Simulation summary

Compound  Space group  observed  Method  Lattice parameter a [Å]  Lattice parameter c [Å]  Theoretical density [g/cm^3]  Mean nearest-neighbour distance [Å]  Minimum distance between any two atoms [Å]
GdH3O3  P6_3/m, hexagonal  a = 6.3, c = 3.61 Å (hexagonal), density = 5.56 g/cm³  PBE  6.415  3.621  5.359  1.187  0.974